Computed values

## 4H-silicon carbide (space group P63mc, No. 186), O_i-Ti_Si pair, 4H polytype, charge +1, spin 1/2, on the quasi-cubic site of Si, about Cs symmetry, nucleus: C with 3 Si at 1.86 to 1.89 Å and 1 Ti at 2.01 Å, 3.03 Å from the atom with the most spin
PBEsol on HSE06 geometries results
isotropic ¹³C hyperfine coupling a: 2.78 MHz
axial ¹³C hyperfine coupling b (A∥ = a + 2b): 5.09 MHz
net spin on the atom (in its Voronoi cell): 0.045 electrons

## cubic diamond (carbon), V_C-Be_C pair, charge -1, spin 1/2, about Cs symmetry, nucleus: C with 3 C at 1.50 to 1.51 Å, with the most spin
HSE06 hybrid DFT results
isotropic ¹³C hyperfine coupling a: 231 MHz
axial ¹³C hyperfine coupling b (A∥ = a + 2b): 58.3 MHz
net spin on the atom (in its Voronoi cell): 0.541 electrons
net s spin on the atom (in its PAW sphere): 0.042 electrons
net p spin on the atom (in its PAW sphere): 0.323 electrons